Computed values

Task: estimate the G0W0 from r2SCAN result for ZnAuMg [Pnma, No. 62] (start: r²SCAN).
Answer: G0W0 quasiparticle lifetime of electrons 2 eV above the Fermi level 8.6 fs, electron inelastic mean free path λ at 2 eV in the G0W0 approximation 8.6 nm, hot-hole lifetime at 2 eV (G0W0) 7.1 fs, G0W0 hole inelastic mean free path at 2 eV 6.6 nm and electron inelastic mean free path λ at 5 eV in the G0W0 approximation 2.87 nm

Task: estimate the revTPSS result for Co5CuS8 [F-43m, No. 216] (remark: the magnetic order is undecided).
Answer: maximum local magnetic moment 1.47 Bohr magnetons, Js 0.11 T, magnitude of the spin polarisation P at the Fermi energy 85 % and lowest energy among non-FM spin configurations, referenced to FM 7 meV per magnetic atom